[r2SCAN] O-deficient orthorhombic Pca2_1 ZrO2 with uncompensated vacancies on 3.12% of the O sites, monodomain (001) film under -2% biaxial epitaxial strain, Zr32O62 cell, long axis along 1, polarization (relative to fluorite) along 3 (remark: not checked against measurements): stiffness coefficient C44 = 89 GPa, stiffness coefficient C55 = 96 GPa, stiffness coefficient C66 = 141 GPa
[r2SCAN + transition-state theory with r2SCAN vibrations] Al3 Ru2 (space group I4/mmm), Ru-rich by 0.2 at.% (remark: this method missed its lab check on diffusion in compounds; uses lower magnetic states in which it wasn't relaxed; a lower path may exist): Arrhenius activation energy of the basal-plane mass-transport diffusion coefficient of complete formula units (not a tracer coefficient) at 300 °C = 2.49 eV, log10[Df.u. (cm² s⁻¹)] for net mass transport, not tracer diffusion, at 100 °C, ⊥ c = -36.7, log10[Df.u. (cm² s⁻¹)] for net mass transport, not tracer diffusion, at 300 °C, ⊥ c = -24.9, log10[Df.u. (cm² s⁻¹)] for net mass transport, not tracer diffusion, at 400 °C, ⊥ c = -21.7, D0,⟂c(formula unit), net transport, not tracer = 0.0009 cm²/s, activation volume of the effective mass-transport diffusion coefficient of complete formula units, non-tracer, ⊥ c = 0.49 atomic volumes
[r2SCAN] a-GaZnO (Ga:Zn = 2:1), Ga atom (with a share of the trapped electrons; neighbours O at 1.88, 1.89 and 1.92 Å; nearest metal Ga at 2.59 Å; 1.58 Å from the defect) at an O vacancy (charge 0; the missing O was bonded to 2 Ga and 2 Zn; nearest metals Ga at 1.4 Å, Ga at 1.6 Å, Zn at 2.1 Å, Zn at 2.6 Å and Ga at 3.4 Å) (remark: not checked against measurements; a learned potential made the glass; with the core hole its sign may differ): Ga 1s BE shift (initial state only) vs. mean Ga BE of the defect-free film = 0.07 eV, initial-state contribution to the Ga 1s binding energy shift, referenced to the same atom with no defect present = 0.04 eV
[HSEsol] bixbyite indium oxide (space group Ia-3), F interstitial defect (F_i), global-minimum configuration found for each charge state (remark: the supercell may bias an open shell's anisotropy; not checked against measurements): lowest principal value of the force dipole tensor at defect charge q = 0 (positive when it dilates the crystal) = 4.8 eV, median of the three elastic dipole tensor eigenvalues for the defect with charge 0 (positive when the crystal tends to expand) = 8.9 eV, largest principal value of the elastic dipole tensor in charge state 0 (positive for lattice expansion) = 12.8 eV
[PBEsol] pseudomorphic Zr film on monolayer MoS2 (remark: the same calculation in r2SCAN+rVV10 missed its lab check on wetting): wetting energy per atom for monolayer 1 (relative to unstrained bulk metal, negative if wetting is favorable) = 0.72 eV, differential formation energy per atom of monolayer 2 (reference: unstrained bulk metal) = -0.17 eV, differential formation energy per atom of monolayer 3 (reference: unstrained bulk metal) = 0.01 eV, Δγ for the first monolayer, bulk-metal reference = 1.35 J/m^2, mean adatom binding energy in the first ML, gas-phase atom reference (positive = bound) = 6.07 eV
[PBE0-D3(BJ)//ωB97X-D3(BJ)] the gas-phase dissociative ionization e⁻ + SiH3(OtBu) → SiH3 + OtBu⁺ (rearranged) + 2 e⁻ (remark: not checked against measurements): thermodynamic threshold (T = 0 K) = 10.38 eV
[HSE06] anatase TiO2 (space group I41/amd), Cu on Ti's site, charge -1, spin 1, about D2d symmetry, nucleus: Cu with 6 O at 1.96 to 1.99 Å, part of the defect and with the most spin: net spin within the atom's Voronoi cell = 1.103 electrons, atomic s spin population ρs (PAW sphere) = -0.006 electrons, integrated p spin density inside the atomic PAW sphere = -0.011 electrons, atomic d spin population ρd (PAW sphere) = 1.123 electrons
[r2SCAN+rVV10] bare Al(111) surface, Zn atom (in C2H5Zn; bonded to C, and to 3 Al of the surface) of reacted ZnEt2 (split into C2H5Zn (on Al) and C2H5 (on Al)), adsorption density 0.91 nm⁻² (remark: other products may be lower): length of the Zn–C bond = 1.96 angstrom, length of the shortest bond from zinc to surface aluminum = 2.60 angstrom, maximum bond length r_max(Zn–Al_surf) = 2.65 angstrom, height h above the top non-H atom of the adsorbate-free slab = 2.1 angstrom
[rev-vdW-DF2//r2SCAN+rVV10] pristine Cu(111), reaction RuO4 → RuO4* (between the inhibitors) at a full inhibitor layer of benzotriazole (bound by benzotriazole → C6H4N3* + ½ H2; 4.7 per nm²), 1.48 nm² supercell (remark: not checked against measurements; the inhibitors move aside, over an unknown barrier; the top may be a constrained point on the way into the layer): ΔETS (vs. separated reactants) = 1.03 eV
[r2SCAN] ruthenium aluminide (space group Pm-3m), one B atom captured by the Ru monovacancy (remark: not checked against measurements): base-10 logarithm of the number of vacancies per host atom needed to bind half of the boron atoms at 100 °C = -13.6, base-10 logarithm of the number of vacancies per host atom needed to bind half of the boron atoms at 400 °C = -8.4, base-10 logarithm of the number of vacancies per host atom needed to bind half of the boron atoms at 800 °C = -6.0
[HSE06 on r2SCAN geometries] amorphous In-Ga-Zn oxide (In:Ga:Zn = 3:1:2), Zn atom (neighbours O at 1.92, 1.93, 2.01 and 2.07 Å; nearest metal Ga at 3.07 Å; 2.28 Å from the defect) at interstitial H (charge +1; as a hydroxyl; nearest metals Zn at 2.3 Å, Ga at 2.4 Å, Zn at 2.7 Å, In at 2.8 Å and Ga at 2.9 Å) (remark: such values missed their lab check; a learned potential made the glass): ⁶⁷Zn quadrupole coupling constant (C_Q) = -27.3 MHz, quadrupolar asymmetry parameter ηQ = 0.52
[transition-state theory on RPBE with PBEsol's prefactor] single Rh adatom at an Si-substituted B-type step of Rh(111), with every second edge atom replaced by Si (remark: the same calculation in r2SCAN+rVV10 missed its lab check on barriers; the added element's arrangement is assumed): periphery-diffusion hopping rate per path along the foot of the step at 25 °C = 2.9e-05 s⁻¹, periphery-diffusion hopping rate per path along the foot of the step at 100 °C = 0.074 s⁻¹, periphery-diffusion hopping rate per path along the foot of the step at 250 °C = 560 s⁻¹, periphery-diffusion hopping rate per path along the foot of the step at 400 °C = 79000 s⁻¹
[HSE06] polar orthorhombic Hf0.5Zr0.5O2 (space group 29) with cation-site Sr at 3.12% and compensating O vacancies on 1.56% of the O sublattice, unstressed, one Zr16Hf15SrO63 special quasi-random structure, single-domain, long axis labelled 1, positive 3 along the polarization relative to the fluorite parent phase (remark: not checked against measurements): stiffness coefficient C11 = 349 GPa, stiffness coefficient C22 = 389 GPa, stiffness coefficient C33 = 388 GPa, stiffness coefficient C23 = 126 GPa, stiffness coefficient C13 = 103 GPa, stiffness coefficient C12 = 134 GPa
[r2SCAN ΔSCF on r2SCAN+rVV10 geometries] clean amorphous Al2O3, surface O atom (bonded to 3 Al; 1.3 Å below the surface's top heavy atom; one of 8 alike) (remark: one small patch, and a learned potential made the glass): O 1s BE (vs. E_vac, one-point calibration to experiment) = 537.56 eV, O 1s binding energy shift relative to the substrate peak = 0.69 eV, initial-state component of the O 1s binding energy shift with respect to the substrate line = 0.37 eV, screening component of the substrate-referenced oxygen 1s binding-energy shift = 0.32 eV
[ωB97M-V/SMD//B3LYP-D4 with 12 explicit outer waters and a learned potential's vibrations] aqueous conversion of [Co(C2H6O7P2)(H2O)4] (octahedral, quartet, ligand bound by 2 phosphoryl O, protonated at alcohol O and phosphoryl O ×2) to [Co(C2H6O7P2)(H2O)5] (octahedral, quartet, ligand bound by 1 phosphoryl O, protonated at alcohol O and phosphoryl O ×2), balanced by liquid water; ligand, in any protonation state: 1-hydroxyethane-1,1-diphosphonate (remark: not checked against measurements; unsure by about 10 kJ/mol): ΔG⦵ at 25 °C = 20.0 kJ mol⁻¹
[r2SCAN on r2SCAN+rVV10 geometries] Ru(0001)-(2×2) with 0.25 ML of O in hcp sites, C atom (bonded to 2 H and 2 C; one of 2 alike) of intact adsorbed BuNH2, adsorption density 0.99 nm⁻²: initial-state Bader charge of C (no core hole) = 0.02 e, spread of initial-state C 1s binding-energy shifts over like sites (maximum minus minimum) = 0.17 eV
[LAK on r2SCAN geometries] low-density amorphous InGaZnO4 (5.53 g/cm³), O atom (bonded to 1 In, 2 Ga and 1 Zn at 1.90 to 2.17 Å) (the higher in coupling of 2 such), defect-free quenched configuration #5 (remark: such values missed their lab check; a learned potential made the glass): ¹⁷O quadrupolar coupling constant C_Q = 2.26 MHz
[r2SCAN+rVV10] tetragonal (P42/nmc) ZrO2 co-doped with Gd on 6.25% and Si on 3.12% of the cation sites, with compensating vacancies on 1.56% of the O sites, 0 GPa, Zr29Gd2SiO63 quasirandom supercell, single configuration: mass density ρ = 6.156 g/cm^3, effective polar optical phonon frequency = 250 cm^-1
[r2SCAN+rVV10] supported In_6 cluster on bare MgO(100), non-reacted adsorption configuration (remark: this method missed its lab check): energy of the heaped or upright form less the flat-lying form = 0.50 eV
[r2SCAN] sinoite (disilicon dinitride oxide), Mo interstitial defect (Mo_i) (remark: the spin is unsure; a lower state may be missing): on-site magnetic moment of Mo in the -3 charge state, integrated over the PAW sphere = 0.81 μB
[harmonic transition-state theory on optB88-vdW//rev-vdW-DF2] reaction MoOCl4* + SiCl3* → MoOCl3* + SiCl4* on Si-terminated hexagonal MoSi2(10-11) (remark: the same calculation in rev-vdW-DF2 missed its lab check on barriers; further bonds break past the saddle): log10(kf/s⁻¹) at 200 °C, per site at unit coverages = 3.8, log10(kf/s⁻¹) at 300 °C, per site at unit coverages = 5.5, log10(kf/s⁻¹) at 400 °C, per site at unit coverages = 6.7, 300 °C reverse rate constant per site at unit coverages, log10(k/s⁻¹) = 3.8
[HSE06 (partly with r2SCAN force constants) + T-matrix and Boltzmann transport] gallium arsenide, Y on the Ga site (YGa), neutral charge state (remark: the same calculation in r2SCAN missed its lab check; from a small supercell, whose images affect the defect strongly): n_defect for a 10% reduction in κL at 300 K = 3.7e+18 cm⁻³, n_defect for a 50% reduction in κL at 300 K = 9.8e+19 cm⁻³
[r2SCAN+rVV10] wurtzite GaN with 12.5% Li and 12.5% Nb on the cation sublattice, stress-free, single Ga36Li6Nb6N48 special quasirandom structure, lowest-barrier path found without constraints for polarization reversal in 48 formula units (remark: not checked against measurements; the saddle is unconfirmed): polarization switching barrier = 68.1 meV per formula unit
[LDA] ZrO2:In,Ta (3.12 and 3.12 cat%, respectively) in the monoclinic P21/c phase, 0 GPa, Zr30InTaO64 quasirandom supercell, single configuration (remark: not checked against measurements): calculated band gap Eg (counting any defect levels) = 3.51 eV
[RPBE-D3//r2SCAN+rVV10] SiMe3Cl adsorbed on bare bixbyite Y2O3(111), molecular adsorbate, areal density 0.52 nm⁻² (remark: not checked against measurements; at best metastable, as a reacted form is lower in r2SCAN+rVV10): electronic adsorption energy ΔE_ads, exothermic negative = -0.92 eV
[transition-state theory on optB88-vdW//r2SCAN+rVV10] amorphous HfO2 with 6.7×10¹⁴ OH/cm², reaction C2H5O* + H* → EtOH at a full inhibitor layer of ethanol (bound by EtOH + OH* → C2H5O* + H2O; 5.9 per nm²), 1.19 nm² supercell (remark: r2SCAN+rVV10 missed its lab check on layers' densities and losses; one patch of a glass that a learned potential made; the loss may only thin the layer): log10(net TOF / s⁻¹) at 150 °C, without competing reactions = 6.9, log10(net TOF / s⁻¹) at 250 °C, without competing reactions = 8.9, log10(net TOF / s⁻¹) at 350 °C, without competing reactions = 10.0, log10(net TOF / s⁻¹) at 450 °C, without competing reactions = 10.6
[RPBE//rev-vdW-DF2] H(ads) on Mo(110) with an existing C6H6 coverage of 1.1 nm⁻², surface cell area 1.75 nm² (remark: the same calculation in rev-vdW-DF2 missed its lab check on clean surfaces): ΔE_form, H2(g) reference = -0.59 eV
[PBE0-D3(BJ)/SMD//B3LYP-D4 with 12 explicit outer waters] dissociation of aqueous C3H8NO2⁺ into H⁺ and C3H7NO2, ligand, in any protonation state: L-alaninate (remark: the method's mean absolute error on like measurements is 1.6 log units): acidity constant pK_a at 25 °C = 1.0
[HSE06-D3(BJ)//r2SCAN+rVV10] (100) surface of β-ZrF4, reaction ZrCl2* + F* + HCl(g) → ZrCl3* + HF(g) at a top Zr atom (originally bonded to 6 F), 1.54 nm² surface cell (remark: not checked against measurements; a state may be metastable): reaction energy of the ligand uptake step = 0.48 eV
[ωB97M(2)//PBE0-D3(BJ)] gas-phase reaction SiCl3(OH) → SiCl2(OH) + Cl: bond dissociation enthalpy (BDE) at 298 K = 469.8 kJ mol⁻¹
[r2SCAN-D4//ωB97X-D3(BJ)] F⁻ + CHBr⁺ ion-pair channel of gas-phase CHFBr under electron impact (remark: not checked against measurements): thermodynamic threshold (T = 0 K) = 10.61 eV
[r2SCAN] BeO (space group P63mc), slip by 1/3[-1-123] on (11-22), between atomic planes 0.86 Å apart: Burgers vector magnitude of the slip = 5.133 angstrom